First-principles data

compound & case & theory & remark & result \\
\hline
amorphous Al2O3 surface with an OH density of 7.2 nm⁻² & reaction O-H* + MoO2Br2 → O-MoO2Br* + HBr at a full inhibitor layer of aniline (bound by aniline + OH* → C6H6N* + H2O; 4.5 per nm²), less one molecule per cell,, supercell area of 1.11 nm² & rev-vdW-DF2//r2SCAN+rVV10 & not checked against measurements; from a constrained structure, not a true saddle; one patch of a glass that a learned potential made; the products lie above the transition state; the slab has a lower form & ETS relative to the separated reactants 0.61 eV; change in transition-state energy on inhibition, inhibited minus uninhibited, most favourable site on each surface 1.36 eV \\
hydrogenated amorphous silicon nitride (SiN:H) with 20% H (modelled as Si44N62H26) & reaction Si-N + H2O → Si-OH + H-N of one molecule with one Si-N bond, lowest found in a search over such bonds & r2SCAN+rVV10 & barely checked against measurements; the glass is a bond-switching model; probably about 0.2 eV too low, to judge by coupled cluster on molecules; includes a lasting rearrangement of the glass & energy of the activated complex relative to the free gas and the bare glass -0.08 eV \\
methylated amorphous SiO2 with 2.8 × 10¹⁴ Si-CH3/cm² and 1.4 × 10¹⁴ OH/cm² (SiOCH model) & reaction O-[C3H9Si]* + Ru(EtCp)2 → O-Ru(EtCp)* + [C3H9Si]EtCp (Ru(EtCp)2 = bis(ethylcyclopentadienyl)ruthenium) at a full inhibitor layer of hexamethyldisilazane (bound by SiMe3(NHSiMe3) + H* → SiC3H9* + SiC3H11N; 0.7 per nm²), supercell area of 1.45 nm² & HSE06-D3(BJ)//r2SCAN+rVV10 & not checked against measurements; from a constrained structure, not a true saddle; one patch of a glass that a learned potential made; the slab may have a lower form & ETS relative to the separated reactants 3.84 eV; reaction barrier from the adsorbed state 4.68 eV \\
bare W(110) slab & reaction Mo(CO)6 → Mo(CO)5* + CO* at a full inhibitor layer of butanal (bound by butanal → C4H7O* + ½ H2; 4.0 per nm²), supercell area of 1.48 nm² & r2SCAN+rVV10 & not checked against measurements; from a constrained structure, not a true saddle; the inhibitors move aside, over an unknown barrier & ETS relative to the separated reactants 0.70 eV; reaction barrier from the adsorbed state 1.10 eV; change in transition-state energy on inhibition, inhibited minus uninhibited, most favourable site on each surface 6.30 eV \\
bare Cu(111) slab & reaction [C4H9S]* + Hf(MeCp)2Me(OMe) → Me* + [C4H9S]Hf(MeCp)2(OMe)* (Hf(MeCp)2Me(OMe) = methoxo(methyl)bis(methylcyclopentadienyl)hafnium) at a full inhibitor layer of butanethiol (bound by BuSH → C4H9S* + ½ H2; 6.1 per nm²), supercell area of 1.48 nm² & r2SCAN+rVV10 & not checked against measurements; a higher saddle may lie on the way; an inhibitor lifts off the surface, over an unknown barrier; includes a rearrangement of the surface; the top may be a constrained point on the way into the layer & ETS relative to the separated reactants 2.04 eV \\
amorphous Si3N4 film surface with NH2 and NH site densities of 4.3 and 4.3 nm⁻², respectively & reaction [C2H3O2]* + Mo(MeCp)(CO)2(NO) → [C2H3O2]Mo(MeCp)(CO)(NO)* + CO (Mo(MeCp)(CO)2(NO) = dicarbonyl(methylcyclopentadienyl)(nitrosyl)molybdenum) at a full inhibitor layer of acetic acid (bound by AcOH + NH2* → C2H3O2* + NH3; 4.3 per nm²), less one molecule per cell,, supercell area of 1.16 nm² & optB88-vdW//r2SCAN+rVV10 & not checked against measurements; its edge-sharing tetrahedra may be unusually reactive; one patch of a glass that a learned potential made; the slab has a lower form & ETS relative to the separated reactants 0.58 eV; reaction barrier from the adsorbed state 1.58 eV; reaction energy from the separated reactants to the adsorbed products 0.24 eV; E(separated products) − E(separated reactants) 0.61 eV \\
bare TiN(100) slab & reaction [C4H7O]* + RuCp2 → C5H5* + [C4H7O]Ru(C5H5)* (RuCp2 = bis(cyclopentadienyl)ruthenium) at a full inhibitor layer of butanal (bound by butanal → C4H7O* + ½ H2; 5.6 per nm²), supercell area of 1.78 nm² & r2SCAN+rVV10 & not checked against measurements; from a constrained structure, not a true saddle & ETS relative to the separated reactants 5.17 eV; reaction barrier from the adsorbed state 5.80 eV \\
model Ru native oxide: disordered RuO2 overlayer on Ru(0001), 3.8 OH per nm² & reaction MoCl5 → MoCl4* + Cl* at a full inhibitor layer of (dimethylamino)trimethylsilane (bound by SiMe3(NMe2) + H* → SiC3H9* + C2H7N; 2.5 per nm²), supercell area of 1.57 nm² & rev-vdW-DF2//r2SCAN+rVV10 & not checked against measurements; its electronic state is in doubt; one patch of a glass that a learned potential made; the top may be a constrained point on the way into the layer & ETS relative to the separated reactants 0.54 eV; reaction barrier from the adsorbed state 1.14 eV; change in transition-state energy on inhibition, inhibited minus uninhibited, most favourable site on each surface 2.29 eV \\
bare Ru(0001) & reaction [C6H15O3Si]* + MoO2Cl2 → Cl* + [C6H15O3Si]MoO2Cl* at a full inhibitor layer of trimethoxy(propyl)silane (bound by Si(nPr)(OMe)3 → SiC6H15O3* + ½ H2; 1.9 per nm²), 1.57 nm² cell & optB88-vdW//r2SCAN+rVV10 & not checked against measurements; the top may be a constrained point on the way into the layer & ETS relative to the separated reactants -0.22 eV \\
amorphous MoO3 with an OH density of 4.1 nm⁻², as a model of native Mo oxide & reaction O-H* + Mo(cht)(CO)3 → O-Mo(CO)3(cht·H)* (Mo(cht)(CO)3 = tricarbonyl(cycloheptatriene)molybdenum), supercell area of 1.46 nm² & r2SCAN+rVV10 & this method missed its lab check on barriers; its electronic state is in doubt; one patch of a glass that a learned potential made & ETS relative to the separated reactants 0.89 eV \\
pristine C54-TiSi2(001) & reaction [C2H5O]* + HfCl4 → Cl* + [C2H5O]HfCl3 at a full inhibitor layer of ethanol (bound by EtOH → C2H5O* + H*; 5.1 per nm²), supercell area of 1.57 nm² & rev-vdW-DF2//r2SCAN+rVV10 & not checked against measurements; the slab has a lower form & ETS relative to the separated reactants 0.54 eV; reaction barrier from the adsorbed state 0.85 eV; reaction energy from the separated reactants to the adsorbed products 0.51 eV; E(separated products) − E(separated reactants) 0.16 eV \\
amorphous InGaZnO4 surface with an OH density of 6.9 nm⁻² & reaction [C6H5N]H* + Hf(NMe2)4 → [C6H5N]Hf(NMe2)3* + HNMe2 (Hf(NMe2)4 = tetrakis(dimethylamido)hafnium) at a full inhibitor layer of aniline (bound by aniline + OH* → C6H6N* + H2O; 4.3 per nm²), supercell area of 1.16 nm² & optB88-vdW//r2SCAN+rVV10 & not checked against measurements; a higher saddle may lie on the way; from a constrained structure, not a true saddle; one patch of a glass that a learned potential made; the slab has a lower form & ETS relative to the separated reactants 2.00 eV; reaction barrier from the adsorbed state 3.06 eV \\